{"compound": "monoclinic Zr2Cr4Ga3N3", "space_group": "C2/c", "method": "DFT-r2SCAN", "4p orbital population per Ga atom (occupied states)": 2.4, "occupied Ga 4p band center relative to the Fermi level [eV]": -4.12, "2p orbital population per N atom (occupied states)": 4.1, "occupied N 2p band center relative to the Fermi level [eV]": -6.17}